Within DFT-PBEsol, Zr2N2O in Cm is found to have an avg. distance from Zr to its 4 NNs of 2.141 Å.

ordered Hf0.5Zr0.25Ti0.25O2 in P-42m was studied in DFT-PBE (remark: doubtful), where its avg. distance from Zr to its 4 NNs equals 2.119 Å.